Within r²SCAN + transition-state theory with r²SCAN vibrations, VSi2 in P6222 (0.2 at.% excess V) (remark: this method missed its lab check on diffusion in compounds; leaves out a mechanism that could be faster; a lower path may exist) is found to have an Arrhenius activation energy of the c-axis mass-transport diffusion coefficient of V (not the tracer coefficient) at 300 °C of 5.56 eV, a lg D of V parallel to c at 100 °C, mass-transport diffusivity rather than tracer diffusivity, D in cm² s⁻¹ of -75.8, a lg D of V parallel to c at 300 °C, mass-transport diffusivity rather than tracer diffusivity, D in cm² s⁻¹ of -49.6, a lg D of V parallel to c at 400 °C, mass-transport diffusivity rather than tracer diffusivity, D in cm² s⁻¹ of -42.3, a pre-exponential factor of the net-transport (non-tracer) diffusion coefficient of V along the c axis of 0.2 cm²/s and an activation volume of the non-tracer, net-transport diffusivity of V in the [001] direction of 0.61 atomic volumes.

An O atom (bonded to 2 In, 1 Ga and 1 Zn; 3.89 Å from the defect) at interstitial H (charge +1; as a hydroxyl; nearest metals Ga at 2.4 Å, In at 2.5 Å, Zn at 2.6 Å, In at 2.6 Å and Zn at 3.0 Å) in amorphous In-Ga-Zn oxide (In:Ga:Zn = 2:1:1) was studied in HSE06 on r²SCAN geometries (remark: such values missed their lab check; a learned potential made the glass), where its ¹⁷O quadrupole coupling C_Q (eQV_zz/h) equals 2.21 MHz.